Computed values

Task: estimate the WC result for CoPtSi [P63/mmc].
Answer: density of states within about 0.2 eV of the Fermi energy 0.565 states/eV per atom